Calculated properties

r²SCAN+rVV10 predicts that Ti4SnTe in I4mm has a calculated VBM–CBM gap of 0.00 eV.
DFT (r2SCAN) predicts that Ti9B2N8 in R-3m has a formation energy of -1.80 eV per atom.
hybrid DFT (HSE06) gives h-MgO in P63/mmc (temperature: 300, grain: 1) a lattice thermal conductivity along the most conductive direction at 300 K from the Boltzmann transport equation with HSE06 of 121.82 W/mK, a Tr(κL)/3 of the isotope-pure crystal at 300 K from the phonon Boltzmann equation with HSE06 of 83.98 W/mK, a four-phonon scattering fraction for heat-carrying phonons at 300 K (BTE, HSE06) of 5.0 %, a mean free path above which phonons carry half of the heat at 300 K (Boltzmann transport, HSE06) of 85.8 nm, an aa component of the lattice thermal conductivity tensor at 300 K (phonon Boltzmann equation, DFT-HSE06) of 56.09 W/mK and a BTE-calculated LTC along the b axis at 300 K using HSE06 of 56.09 W/mK. As measured, MgO (cubic, Fm-3m) has a thermal conductivity of 36 W/(m K).
DFT (r2SCAN) predicts that the (011) surface of Co5B16 in Pmma (no spin) has a γ_surf of 2.46 J/m2.
Meep, on r²SCAN with the gap of HSE06 gives Sr3Mg2CdZn3Sb6 in P31m (gap: HSE06) a mask-induced best-focus difference between two pitches of 14.8 nm and a contrast of the reticle's dense line/space pattern of 92.4 %.
hybrid DFT (HSE06) gives ordered ZnSe0.5S0.5 in R3m a calculated VBM–CBM gap of 2.67 eV.
hybrid DFT (HSE06) gives ZnSnP2 in Pna2_1 a calculated VBM–CBM gap of 1.72 eV. Measurements on ZnSnP2 (chalcopyrite, I-42d) find a band gap of 1.66 eV (at Γ).
r²SCAN+rVV10 predicts that PdBi3 in Pnma has a mass density of 11.10 g/cm3, an energy relative to competing phases of 51 meV per atom, a cohesive energy of 3.14 eV per atom and a DOS at EF of 0.42 per eV per atom.
r²SCAN+rVV10 predicts that In4Al3Si3O12Br in P-43n has a mass density of 3.63 g/cm3 and a cohesive energy of 5.57 eV per atom.
r²SCAN+rVV10 gives La2MgZrS6 in P2_1/c a net spin moment of 0.00 μB per atom.
DFT (r2SCAN) gives SrMnSn in P4/nmm a maximum on-site magnetic moment of 4.23 μB, a saturation magnetization of 0.00 T and an energy gain of the FM state over the most stable alternative spin configuration of -197 meV per magnetic atom.
hybrid DFT (HSE06) predicts that AlCrP2O2N4 in Pmc2_1 has a calculated direct band gap of 3.82 eV.